DFT results

We ran ωB97M-V/SMD//B3LYP-D4 on the Al-N bond-breaking step in wet etching of AlN (modeled by the Al(OH)2(H2O)-NHAl(OH)2(H2O) cluster) by liquid water (3 extra explicit H2O, pure water, hydrolysis reaction) (remark: this method missed its lab check; the metal has fewer neighbors than in many solids, so may react far more easily than its film; the metal may hold too few waters; ωB97M-V's barriers on metals are below measured ones; forms with a further bridge, which can be much lower, were left out) and found that its log10 of the Eyring rate constant per bond (s⁻¹) in pure water at 25 °C is 2.9.

We ran PBE0-D3(BJ)/SMD//B3LYP-D4 on Sn–N bond scission by H3PO4(aq) in the Sn(OH)3-NHSn(OH)3 cluster model of an oxidized Sn nitride surface (extra explicit waters: 3, etchant: 1 M, path: new group binds to the metal first) (remark: this method missed its lab check; rough, as its top isn't a saddle; the metal has fewer neighbors than in many solids, so may react far more easily than its film; the metal may hold too few waters; ωB97M-V's barriers on metals are below measured ones; forms with a further bridge, which can be much lower, were left out) and found that its base-10 logarithm of the per-bond Eyring rate in s⁻¹ at 25 °C and an etchant concentration of 1 mol L⁻¹ is 1.6.

We ran LC-ωPBE-D3(BJ)/SMD//B3LYP-D4 on the aqueous cleavage of the Si-C bond of Si(OH)3-CF3 (a cluster model of a low-k film, as made or after a plasma) by OH⁻ (3 further explicit waters, etchant at 1 mol/L, associative path) (remark: this method missed its lab check; the change with temperature is unreliable) and found that its base-10 logarithm of the per-bond Eyring rate in s⁻¹ at 80 °C and an etchant concentration of 1 mol L⁻¹ is 5.0.

When silicon nitride Si-N hydrolysis (aqueous, H2PO4⁻-assisted, cluster model Si(NHSiH3)3-NH2) (explicit solvation by 3 further H2O, 1 mol dm⁻³ etchant, by an associative mechanism) is calculated with r2SCAN-D4/SMD//B3LYP-D4 (remark: this method missed its lab check; the change with temperature is unreliable; another of the molecules may react from a side branch more easily; ωB97M-V's Si-N barriers are far below those from measured etch rates), the base-10 logarithm of the per-bond Eyring rate in s⁻¹ at 80 °C and an etchant concentration of 1 mol L⁻¹ is 6.2.